First-principles data

InGa3Se3S (space group Pm) by HSE06+D3 -> calculated minimum direct energy gap 1.786 eV, harmonic average of the effective mass of holes over crystal directions 0.380 mₑ
Zn2Rh4CdGe (space group No. 123) by DFT (r2SCAN) -> a-axis lattice constant 4.263 Å, cell length c 6.211 Å, density ρ 10.70 g/cm3, nearest-neighbor distance averaged over all atoms 2.604 Å, average nearest-neighbor distance around Cd (CN = 8) 2.710 Å
B2 PdCu (space group Pm-3m), Ir substituting for Cu, 1 in 16 by DFT (r2SCAN) -> a-axis lattice constant 2.988 Å, doped-site bond distance d_avg, averaged over the 8 nearest neighbours 2.625 Å, relative change in volume per atom 0.843 %
Sn2Pt9Hf (space group No. 123) by r2SCAN+SOC -> near-Fermi-level density of states (DOS, window half-width ≈ 0.4 eV) 0.298 states/eV per atom
Nb3Ti2CN4 (space group No. 187), neutral C-site vacancy, 40-atom supercell, elemental reference states by rev-vdW-DF2 (remark: doubtful: it includes the strain energy of another functional's geometry) -> ΔE_f 0.8 eV
Ca2Pt6Si3 (space group P31m) by HSE12 -> near-Fermi-level density of states (DOS, window half-width ≈ 0.4 eV) 0.271 states/eV per atom
CuAg2 (space group No. 164), neutral Ag-on-Cu antisite (12-fold site), 36-atom host supercell by HSE12s -> near-Fermi-level density of states (DOS, window half-width ≈ 0.4 eV) 0.225 states/eV per atom
(100) NaO2Cl surface (space group No. 15), thickness t = 11.6 Å by hybrid DFT (HSE06) -> specific surface energy 0.1 J/m²
WCr4V3 (space group No. 229) by mBEEF -> near-Fermi-level density of states (DOS, window half-width ≈ 0.4 eV) 0.806 states/eV per atom
BiLa2O2 (space group No. 139), substitutional Re on the Bi site, 1 out of 5 by vdW-DF-cx -> near-Fermi-level density of states (DOS, window half-width ≈ 0.4 eV) 0.251 states/eV per atom, spin polarisation of the electronic states near the Fermi level -41.19 %, net magnetic moment of the simulation cell (spin only) 3.076 Bohr magnetons, highest spin moment of any atom 2.258 Bohr magnetons
AlRu3NbTi (space group No. 38) by DFT (r2SCAN) -> a-axis lattice constant 3.101 Å, cell parameter along the b axis 4.329 Å, cell length c 13.01 Å, density ρ 8.958 g/cm3, nearest-neighbor distance averaged over all atoms 2.633 Å, minimum atomic pair distance r_min 2.595 Å
Al6Zn2Rh (space group No. 189) by hybrid DFT (HSE06) -> near-Fermi-level density of states (DOS, window half-width ≈ 0.2 eV) 0.252 states/eV per atom